Calculated properties

| Formula | Space group | Theory | Remark | E_mix (ref. WB and TaB, both Cmcm) [meV atom⁻¹] |
|---|---|---|---|---|
| TaWB2 | Pm, monoclinic | MS-PBEl | doubtful: it includes the strain energy of another functional's geometry | -16.72 |